First-principles data

PBEsol run on Cd2Pb3S3Se2 (space group Imm2, #44), on the lattice of Cd2Hg3S3Se2 (remark: without LO-TO splitting) finished: highest-frequency Γ mode without LO–TO splitting = 346 cm^-1
r2SCAN run on Mo3Pd (space group Pm-3n, #223) finished: density of states within about 0.2 eV of the Fermi energy = 0.957 states/eV per atom
PET-MAD-S 1.6 (machine-learned potential) run on Ca3BPO3 (space group P6_3/mmc, #194) finished: second-order elastic constant C44 = 41.35 GPa, ν (Hill average) = 0.218, aggregate compressional wave velocity V_P = 7.216 km/s, speed of sound (shear waves, polycrystal) = 4.333 km/s, Debye temperature from elastic constants = 561.2 K
PET-OMat-S (machine-learned potential) run on HfGaAs (space group P4/nmm) finished: heat of formation = -0.56 eV per atom
r²SCAN+D3(BJ) run on GaCl2I (space group C2/m, #12), at 4.5 GPa finished: lowest optical phonon frequency at Γ (imaginary shown as negative) = 10.85 cm^-1
PBEsol run on BeHgGeTe4 (space group I-4, #82) finished: volume per atom = 29.3 Å³/atom
PBEsol run on V2Ni2PtPd (space group Pmm2, #25) finished: density of states within about 0.4 eV of the Fermi energy = 0.836 states/eV per atom, Hill shear modulus = 100.5 GPa, isotropic Young's modulus in the Voigt–Reuss–Hill (VRH) scheme = 265.0 GPa, highest Gamma-point phonon wavenumber of the calculated cell = 274.0 cm^-1, energy relative to the composition-weighted average of V2Pt3Pd and V2Ni3Pd in their Pmm2 forms = -12.04 meV/atom, ν (Hill average) = 0.318
r2SCAN run on chalcopyrite CdSnP2 (space group I-42d, #122) finished: volume per atom = 25.5 Å³/atom
PBEsol run on GeO (space group P2_13, #198) finished: ε_s = 18.0
PBEsol run on Co2FeSn3 (space group Cmmm) (remark: not the ground state) finished: heat of formation = -0.10 eV per atom
EAM (force field) run on Fe5Al3 (space group Im-3m, #229) finished: lowest optical phonon frequency at Γ (imaginary shown as negative) = 118.3 cm^-1
PET-MAD-S 1.6 (machine-learned potential) run on HfNbCu (space group P4/nmm, #129) finished: lowest optical phonon frequency at Γ (imaginary shown as negative) = 61.13 cm^-1